DFT (r2SCAN) predicts that iridium incorporated on the cobalt sublattice (Ir_Co) (site 2 of 8) in Pd3Co4 (P3m1) (12.5% Ir doping) has an electronic density of states near the Fermi level (within about 0.4 eV) of 0.891 states/eV per atom, a spin polarization near the Fermi level of -62.63 %, a net magnetic moment of the simulation cell (spin only) of 16.77 Bohr magnetons and a largest single-site spin moment (m_max) of 2.249 Bohr magnetons.
DFT-PBEsol predicts that MoV8Ta (C2/m) has an electronic density of states near the Fermi level (within about 0.4 eV) of 1.397 states/eV per atom and an excess enthalpy over a mechanical mixture of C2/m V9Mo and C2/m Ta9Mo of 20.70 meV atom⁻¹.
DFT-PBEsol gives germanium incorporated on the silicon sublattice (Ge_Si) (next to 3 Co, 5 Hf and 1 Si) in CoHf3Si3 (C2/m) (1 of 18 replaced) an electronic density of states near the Fermi level (within about 0.4 eV) of 0.512 states/eV per atom.
HSEsol predicts that ordered Mg0.75Zn0.25Pt (C2/m) has an electronic density of states near the Fermi level (within about 0.4 eV) of 0.195 states/eV per atom.